| compound | space group | case | lab value | theory | remark | result |
|---|---|---|---|---|---|---|
| Ca2PdIrIn | Pmmm, orthorhombic | 1 + 1 superlattice | - | PET-OMAD-S (machine-learned potential) | - | G_Hill 31.85 GPa; VRH Young's modulus 83.85 GPa; νH 0.316; longitudinal wave velocity of the polycrystalline aggregate 3.984 km s⁻¹; polycrystalline transverse sound velocity 2.065 km s⁻¹; θD from elastic constants 245.8 K |
| V6PdPt | Pm-3, cubic | 1 + 1 superlattice | - | PET-OMAD-S (machine-learned potential) | - | G_Hill 94.31 GPa; VRH Young's modulus 246.7 GPa; largest normal-mode wavenumber at the simulation cell's Brillouin-zone center 287.7 1/cm; νH 0.308; longitudinal wave velocity of the polycrystalline aggregate 6.012 km s⁻¹; polycrystalline transverse sound velocity 3.166 km s⁻¹ |
| VAgAu | Cm, monoclinic | 1 + 1 superlattice | - | PET-OMAD-S (machine-learned potential) | - | G_Hill 57.51 GPa; VRH Young's modulus 151.3 GPa; largest normal-mode wavenumber at the simulation cell's Brillouin-zone center 257.5 1/cm; νH 0.316; longitudinal wave velocity of the polycrystalline aggregate 4.108 km s⁻¹; polycrystalline transverse sound velocity 2.132 km s⁻¹ |
| TiCoGe | Pnma, orthorhombic | - | - | PET-OMat-S (machine-learned potential) | - | G_Hill 73.30 GPa; VRH Young's modulus 190.1 GPa; largest normal-mode wavenumber at the simulation cell's Brillouin-zone center 308.8 1/cm; νH 0.296; longitudinal wave velocity of the polycrystalline aggregate 5.951 km s⁻¹; polycrystalline transverse sound velocity 3.201 km s⁻¹ |
| Cu4TiGeSe3S3 | Cm, monoclinic | 1 + 1 superlattice | - | PET-MAD-S 1.6 (machine-learned potential) | - | G_Hill 23.21 GPa; VRH Young's modulus 62.72 GPa; largest normal-mode wavenumber at the simulation cell's Brillouin-zone center 418.0 1/cm; νH 0.351; longitudinal wave velocity of the polycrystalline aggregate 4.532 km s⁻¹; polycrystalline transverse sound velocity 2.170 km s⁻¹ |
| MgZnPd6Cu4 | P-3m1 | 1 + 1 superlattice | - | SevenNet-l3i5 (machine-learned potential) | - | G_Hill 23.01 GPa; VRH Young's modulus 65.35 GPa; C11 214.0 GPa; C12 115.5 GPa; C13 83.95 GPa; C33 235.0 GPa |
| TiNbAl2 | P4/mmm | 2 + 2 superlattice | - | HSE | doubtful | G_Hill 79.87 GPa; νH 0.259; longitudinal wave velocity of the polycrystalline aggregate 7.033 km s⁻¹; polycrystalline transverse sound velocity 4.012 km s⁻¹; θD from elastic constants 523.6 K |
| InGaP2 | P3m1, trigonal | 1 + 1 superlattice | - | r²SCAN | - | G_Hill 42.60 GPa; VRH Young's modulus 107.4 GPa; νH 0.261; Vickers hardness (empirical model) 6.433 GPa; longitudinal wave velocity of the polycrystalline aggregate 5.435 km s⁻¹; polycrystalline transverse sound velocity 3.091 km s⁻¹ |
| CrW3 | Immm, orthorhombic | - | - | SevenNet-0 (machine-learned potential) | - | G_Hill 42.63 GPa; VRH Young's modulus 122.0 GPa; largest normal-mode wavenumber at the simulation cell's Brillouin-zone center 220.6 1/cm; νH 0.431; longitudinal wave velocity of the polycrystalline aggregate 4.609 km s⁻¹; polycrystalline transverse sound velocity 1.609 km s⁻¹ |
| Hf3Al | Pmmn, orthorhombic | - | - | MACE-MPA-0 (machine-learned potential) | - | G_Hill 47.50 GPa; VRH Young's modulus 125.0 GPa; largest normal-mode wavenumber at the simulation cell's Brillouin-zone center 202.8 1/cm; νH 0.316; longitudinal wave velocity of the polycrystalline aggregate 3.920 km s⁻¹; polycrystalline transverse sound velocity 2.033 km s⁻¹ |
| germanium disulfide | I-42d, tetragonal | - | GeS2 (amorphous): shear modulus 6.06 GPa (glass, listed for glass transition range), Young's modulus 20 GPa | r²SCAN | - | G_Hill 16.51 GPa; VRH Young's modulus 40.41 GPa; C11 46.07 GPa; C12 -0.70 GPa; C13 25.19 GPa; C33 46.16 GPa |
| HfRuSi | P-6m2, hexagonal | - | - | MACE-MPA-0 (machine-learned potential) | - | G_Hill 40.69 GPa; VRH Young's modulus 112.7 GPa; C11 270.9 GPa; C12 232.1 GPa; C13 92.96 GPa; C33 184.2 GPa |
| TaNbMo8 | P4/m | 1 + 1 superlattice | - | SevenNet-0 (machine-learned potential) | - | G_Hill 33.79 GPa; VRH Young's modulus 96.67 GPa; νH 0.431; longitudinal wave velocity of the polycrystalline aggregate 5.124 km s⁻¹; polycrystalline transverse sound velocity 1.789 km s⁻¹; θD from elastic constants 238.4 K |
| TaNbMo2C2 | P3m1, trigonal | - | - | PET-OMat-S (machine-learned potential) | - | G_Hill 109.4 GPa; VRH Young's modulus 285.1 GPa; C11 423.4 GPa; C12 126.7 GPa; C13 165.2 GPa; C33 407.0 GPa |
| FePtNi | P-6m2 | - | - | MACE-MPA-0 (machine-learned potential) | - | G_Hill 80.75 GPa; VRH Young's modulus 213.5 GPa; C11 332.5 GPa; C12 151.2 GPa; C13 112.8 GPa; C33 379.7 GPa |
| Ba2Mg4CoPt | Amm2 | 1 + 1 superlattice | - | MACE-MPA-0 (machine-learned potential) | - | G_Hill 22.23 GPa; VRH Young's modulus 54.98 GPa; largest normal-mode wavenumber at the simulation cell's Brillouin-zone center 258.2 1/cm; νH 0.237; longitudinal wave velocity of the polycrystalline aggregate 3.655 km s⁻¹; polycrystalline transverse sound velocity 2.146 km s⁻¹ |